Relaxed structures from a DFT study of the ligand transfer F* + SOCl2 → Cl* + SOFCl, which hands Cl to a top Al atom (originally bonded to 5 F) on α-AlF3(01-12) at its fivefold site

They can include metastable forms and reference structures, such as a clean host or a free molecule. Learned potentials proposed many of the starting structures, and made any amorphous part.

A slab (Al48Cl2F144OS), relaxed in r2SCAN+rVV10 with the first 56 atoms held:
196
Lattice="13.872 0 0 0.5614 13.8607 0 0 0 27.5" pbc="T T F"
F 6.68 0.451 6
F 13.616 0.451 6.001
F 3.353 3.916 6
F 10.285 3.914 6.001
F 6.958 7.379 6.001
F 13.898 7.383 6
F 3.633 10.847 6
F 10.57 10.849 6
F 1.965 0.369 7.363
F 8.901 0.369 7.363
F 3.991 1.794 7.396
F 10.927 1.794 7.397
F 5.574 3.834 7.363
F 12.509 3.834 7.362
F 0.663 5.26 7.395
F 7.6 5.259 7.396
F 2.246 7.3 7.363
F 9.181 7.299 7.362
F 4.272 8.725 7.396
F 11.207 8.725 7.395
F 5.854 10.765 7.363
F 12.791 10.765 7.363
F 0.944 12.19 7.396
F 7.88 12.19 7.396
Al 0.153 0.141 7.579
Al 7.089 0.141 7.579
Al 3.762 3.606 7.579
Al 10.697 3.606 7.58
Al 0.434 7.072 7.579
Al 7.37 7.071 7.579
Al 4.042 10.536 7.579
Al 10.978 10.537 7.579
Al 3.605 0.18 7.966
Al 10.541 0.18 7.967
Al 0.277 3.646 7.966
Al 7.214 3.645 7.967
Al 3.886 7.111 7.966
Al 10.822 7.111 7.965
Al 0.559 10.576 7.966
Al 7.494 10.576 7.966
F 6.93 1.913 8.076
F 13.866 1.913 8.076
F 2.002 3.298 8.083
F 8.938 3.297 8.086
F 3.603 5.378 8.076
F 10.539 5.378 8.075
F 5.611 6.763 8.085
F 12.546 6.763 8.082
F 7.211 8.843 8.075
F 14.147 8.843 8.077
F 2.283 10.227 8.084
F 9.219 10.228 8.083
F 3.883 12.308 8.076
F 10.819 12.308 8.077
F 5.891 13.693 8.084
F 12.827 13.693 8.084
F 4.136 3.339 9.423
F 11.079 3.334 9.421
F 0.816 6.805 9.419
F 4.42 10.272 9.425
F 11.36 10.267 9.421
F 1.093 13.736 9.424
F 8.028 13.731 9.419
F 7.733 6.823 9.453
F 3.29 0.604 9.615
F 10.226 0.605 9.615
F 6.9 4.06 9.616
F 13.836 4.069 9.615
F 3.588 7.538 9.617
F 10.514 7.539 9.611
F 7.18 10.983 9.618
F 14.118 11.002 9.615
F 5.454 0.6 10.878
F 12.392 0.597 10.875
F 0.666 2.018 10.884
F 7.602 2.005 10.874
F 2.127 4.064 10.88
F 9.067 4.051 10.876
F 4.276 5.482 10.883
F 11.226 5.475 10.867
F 5.745 7.53 10.935
F 12.682 7.533 10.862
F 7.886 8.941 10.938
F 0.95 8.951 10.883
F 2.409 11 10.88
F 9.347 10.988 10.87
F 4.554 12.414 10.883
F 11.492 12.41 10.877
Al 0.271 0.279 11.139
Al 7.207 0.273 11.135
Al 3.882 3.744 11.14
Al 10.818 3.741 11.136
Al 0.556 7.209 11.135
Al 4.162 10.674 11.141
Al 11.097 10.668 11.135
Al 7.498 7.196 11.209
Al 10.678 0.278 11.347
Al 10.97 7.205 11.34
Al 3.741 0.283 11.35
Al 0.414 3.748 11.351
Al 7.352 3.733 11.352
Al 4.026 7.213 11.356
Al 0.697 10.679 11.351
Al 7.632 10.673 11.354
F 3.488 2.044 11.614
F 10.433 2.041 11.616
F 5.594 3.411 11.609
F 12.534 3.42 11.614
F 7.105 5.483 11.621
F 14.036 5.511 11.613
F 2.268 6.888 11.602
F 9.233 6.861 11.605
F 3.768 8.979 11.614
F 10.72 8.969 11.616
F 5.876 10.359 11.621
F 12.816 10.355 11.613
F 7.379 12.44 11.599
F 14.317 12.442 11.616
F 2.548 13.819 11.613
F 9.487 13.812 11.609
F 6.898 0.72 12.877
F 13.832 0.745 12.877
F 3.57 4.207 12.876
F 10.51 4.213 12.872
F 14.124 7.676 12.876
F 3.853 11.145 12.879
F 10.788 11.141 12.869
F 11.413 6.924 13.047
F 7.243 7.6 12.953
F 4.127 0.01 13.071
F 11.073 0.003 13.066
F 7.741 3.415 13.062
F 0.797 3.476 13.073
F 4.368 6.937 13.075
F 1.088 10.413 13.072
F 8.03 10.468 13.073
F 7.895 5.542 14.338
F 9.396 7.587 14.307
F 2.11 0.645 14.416
F 9.053 0.636 14.396
F 4.256 2.145 14.412
F 11.204 2.145 14.4
F 5.722 4.089 14.415
F 12.657 4.102 14.433
F 0.928 5.612 14.41
F 4.538 9.087 14.419
F 11.515 9.083 14.403
F 12.946 11.051 14.413
F 1.217 12.548 14.426
Al 0.369 0.424 14.525
Al 7.308 0.421 14.529
Al 3.981 3.885 14.524
Al 10.914 3.885 14.52
Al 0.652 7.351 14.526
F 2.392 7.567 14.46
Al 4.259 10.819 14.527
Al 11.206 10.818 14.512
F 6 11.066 14.456
F 8.158 12.545 14.497
Al 7.657 7.281 14.68
Al 3.873 0.405 14.91
Al 10.813 0.403 14.9
Al 0.553 3.867 14.914
Al 7.494 3.859 14.898
Al 4.174 7.326 14.913
Al 11.1 7.335 14.861
Al 0.833 10.8 14.912
Al 7.771 10.786 14.909
F 5.933 6.996 15.04
F 7.445 9.023 15.038
F 5.673 0.098 15.095
F 12.613 0.098 15.099
F 0.242 2.067 15.137
F 7.187 2.055 15.139
F 9.301 3.544 15.108
F 2.35 3.555 15.094
F 3.841 5.521 15.142
F 10.789 5.538 15.125
F 12.897 7.029 15.11
F 0.516 9.001 15.124
F 2.63 10.495 15.105
F 9.589 10.475 15.099
F 4.116 12.468 15.132
F 11.069 12.461 15.125
F 3.583 0.82 16.494
F 10.514 0.82 16.483
F 7.193 4.243 16.49
F 0.27 4.289 16.499
O 8.105 6.97 16.488
F 3.904 7.748 16.505
F 10.806 7.769 16.463
F 7.525 11.093 16.534
F 0.535 11.205 16.499
S 8.381 7.858 17.643
Cl 6.544 8.203 18.442
Cl 9.156 6.591 19.013
